Q: What does rev-vdW-DF2 give for the band of the bend of OH bonded to Hf and Si (one mode per cell) at the reacting site after the step Hf-O-H* + TiCl4 → Hf-O-TiCl3* + HCl (earlier: HfCl4 binds at O-H and loses Cl as HCl, then H2O replaces the grafted group's Cl with OH, releasing HCl (three times)) on alpha-cristobalite SiO$_2$ (101) surface carrying 4.9 × 10¹⁴ single silanols/cm² (cell area 1.6 nm²) (remark: not checked against measurements; the product may have lower forms)?
A: The absolute IR intensity A per cell (E-field perpendicular to the surface) is 110 km/mol.